DFT results

tetragonal Zn3Al2 (I4/mmm) | PBEsol | resistivity times mean free path, ρλ (along c) 6.942 10⁻¹⁶ Ω m²
tetragonal TaTi2Mo3 (P4/mmm) | r2SCAN | resistivity times mean free path, ρλ (along c) 5.566 10⁻¹⁶ Ω m²
trigonal Ta2Zr2CN (P3m1) | r2SCAN | resistivity times mean free path, ρλ (along c) 24.82 10⁻¹⁶ Ω m²
tetragonal BaPtGe3 (I4mm) | PBEsol | resistivity times mean free path, ρλ (along c) 21.94 10⁻¹⁶ Ω m²
tetragonal La2ScAg3 (P4/mmm) | PBEsol | resistivity times mean free path, ρλ (along c) 17.64 10⁻¹⁶ Ω m²
tetragonal RuPtAl2 (P4/mmm) | r2SCAN | resistivity times mean free path, ρλ (along c) 17.98 10⁻¹⁶ Ω m²
tetragonal SrPd2Ge2 (I4/mmm) | PBEsol | resistivity times mean free path, ρλ (along c) 11.65 10⁻¹⁶ Ω m²
tetragonal BaCd2AuZn (I4mm) | r2SCAN | resistivity times mean free path, ρλ (along c) 16.16 10⁻¹⁶ Ω m²
CuSe2 (P63/mmc) | r2SCAN | resistivity times mean free path, ρλ (along c) 12.23 10⁻¹⁶ Ω m²
YZr2 (R-3m) | r2SCAN | resistivity times mean free path, ρλ (along c) 14.11 10⁻¹⁶ Ω m²
tetragonal BaMg2AuZn (I4mm) | r2SCAN | resistivity times mean free path, ρλ (along c) 15.73 10⁻¹⁶ Ω m²
Au (I4/mmm) | PBEsol | resistivity times mean free path, ρλ (along c) 7.709 10⁻¹⁶ Ω m²